Calculated properties

At the DFT-HSE06 level, Lu₂S₂Te(010) (space group Immm, orthorhombic) (film thickness 5.2 Å) shows a surface energy of 0.35 J/m2. According to DFT-PBEsol, MgCs₂Br₄(100) (space group I4/mmm, tetragonal) (film thickness 8.0 Å) has a surface energy of 0.18 J/m2. According to DFT-r2SCAN, Cu₃Sr(101̄0) (space group P6₃/mmc, hexagonal) (film thickness 10.8 Å) has a surface energy of 1.29 J/m2. According to DFT-PBEsol, InZnNO(010) (space group Pmc2₁, orthorhombic) (film thickness 11.6 Å) has a surface energy of 1.60 J/m2.